SiGe in P63/mmc | optB86b-vdW (remark: doubtful: it includes the strain energy of another functional's geometry) | E_f 0.34 eV per atom
Y2Sc3InSb6 in Cm | PET-OMat-S (machine-learned potential) | E_f -0.78 eV per atom
Ca4SbBiO in I4mm | MACE-MPA-0 (machine-learned potential) | E_f -1.61 eV per atom
TiNi2Al in Fm-3m | DFT (PBEsol) | E_f -0.64 eV per atom
Sn3SSe2 in Immm | DFT (PBE) | E_f -0.42 eV per atom
Mg2AsF in R3m | DFT-LDA | E_f -1.39 eV per atom
Nb2TaC3 in P-3m1 | DFT (PBE) | E_f -0.63 eV per atom
CoCa2Ge2O7 in P-421m | PBE+U | E_f -2.48 eV per atom